| Formula | Symmetry | Theory | Average Bader charge of Nb [e] | Average Bader charge of Ge [e] | Average Bader charge of Si [e] | Average Bader charge of Sb [e] |
|---|---|---|---|---|---|---|
| tetragonal Nb2GeSiSb2 | P-4m2 | r2SCAN | 0.94 | -0.51 | -0.35 | -0.51 |